indium arsenide (110) with an antimony overlayer; DFT (r2SCAN); interface energy: 0.553 J/m²
germanium (111) with a CoGa overlayer; DFT (r2SCAN); interface energy: 0.868 J/m²
SiGe (001) with a cadmium overlayer; DFT (r2SCAN); interface energy: 0.653 J/m²
gallium arsenide (110) with a molybdenum overlayer; DFT (r2SCAN); interface energy: 1.29 J/m²
Cd$_2$SeTe (001) with a zirconium nitride overlayer; DFT (r2SCAN); interface energy: 0.625 J/m²
TiSi2 on Si(111); DFT (r2SCAN); interface energy: 1.34 J/m²
beryllium telluride (110) with a scandium overlayer; DFT (r2SCAN); interface energy: -1.15 J/m²
silicon (111) with a ruthenium aluminide overlayer; DFT (r2SCAN); interface energy: 0.263 J/m²